Calculated properties

vitreous ZnSnO3, one H2O molecule by rev-vdW-DF2 on r2SCAN+rVV10 geometries (remark: not checked against measurements; a learned potential made the glass; for the intact gas, which may also react with the glass; in some cells the energy may include a settling of the glass, or a lower site may be missing) => solution energy E_sol at the lowest-energy site (gas-phase reference, negative = bound, median over 3 simulation cells) -0.38 eV
vitreous Hf2Si2O5N2, one N2 molecule by r2SCAN on r2SCAN+rVV10 geometries (remark: not checked against measurements; a learned potential made the glass) => solution energy E_sol at the lowest-energy site (gas-phase reference, negative = bound, median over 5 simulation cells) 0.38 eV
vitreous TiSi2O6, one Xe atom by r2SCAN+rVV10 (remark: not checked against measurements; a learned potential made the glass; in some cells counted from a lower form of the glass) => solution energy E_sol at the lowest-energy site (gas-phase reference, negative = bound, median over 5 simulation cells) -0.25 eV, ΔE_sol with ZPE (most stable site, relative to the free gas, < 0 if bound, median of 5 cells) -0.24 eV
ordinary-density a-SiO2 constructed with a bond-switching algorithm, one Xe atom by PBE0-D3(BJ) on r2SCAN+rVV10 geometries (remark: not checked against measurements; the glass is a bond-switching model) => solution energy E_sol at the lowest-energy site (gas-phase reference, negative = bound, median over 5 simulation cells) -0.30 eV
vitreous WO3, one N2 molecule by PBE0-D3(BJ) on r2SCAN+rVV10 geometries (remark: not checked against measurements; a learned potential made the glass; its cells are open ones, with large voids; in some cells counted from a lower form of the glass) => solution energy E_sol at the lowest-energy site (gas-phase reference, negative = bound, median over 3 simulation cells) -0.31 eV
vitreous La2Si2O7, one N2 molecule by PBE0-D3(BJ) on r2SCAN+rVV10 geometries (remark: not checked against measurements; a learned potential made the glass; in some cells a lower site may be missing) => solution energy E_sol at the lowest-energy site (gas-phase reference, negative = bound, median over 5 simulation cells) 0.26 eV